tungsten disilicide (WSi2) (space group I4/mmm), Si vacancy (V(Si)) by DFT-PBEsol (remark: the same calculation in r2SCAN missed its lab check on diffusion in compounds; may not be converged with the cell's size) → E_a for diffusion in the a–b plane, formation energy included, stoichiometric material at 300 °C 2.67 eV, c-axis diffusion activation energy Q, E_f + E_m, stoichiometric composition at 300 °C 3.20 eV